Simulation summary

PBEsol+D3 predicts that a two-dimensional (2D) nanosheet of SiBiTe<sub>3</sub> (P-31m) (number of layers: 1) has an IP of 5.33 eV. SevenNet-0 (machine-learned potential) gives Pd<sub>3</sub>NiSb<sub>8</sub>(0001) (R-3) (film thickness 11.1 Å) an E<sub>surf</sub> of 0.45 J m-2. DFT-r2SCAN predicts that Sc<sub>2</sub>CoSiGe (C2/m) has a crystal density of 5.073 g/cm³, a nearest-neighbor distance averaged over all atoms of 2.481 angstrom, an a-axis lattice constant of 9.900 angstrom, a unit-cell parameter b of 3.950 angstrom, a unit cell dimension c of 9.537 angstrom and a lattice parameter β (conventional cell) of 118.8 deg. DFT-PBEsol predicts that the (001) surface of Co4AgSe8 (F-43m) (14.9 Å film) has an E<sub>vac</sub> − E<sub>F</sub> of 5.21 eV.